slab model of the monoclinic ZrO₂ (110) surface (P21/c, free-standing, 7 cation layers), bare surfaces
functional: r2SCAN+rVV10
remark: not checked against measurements
surface stress along the cell's 5.29 Å edge (positive if tensile): -0.61 N/m
surface stress perpendicular to the cell's 5.29 Å edge (positive if tensile): 4.17 N/m
magnitude of the shear surface stress along the cell's 5.29 Å edge: 0.07 N/m